{"formula": "Hf(10-11) (P63/mmc)/AlGaAs2(100) (P-4m2) [zincblende (110)]", "xc": "r2SCAN+rVV10", "remark": "this method failed a lab check: work of separation", "work of separation [J/m²]": 2.58}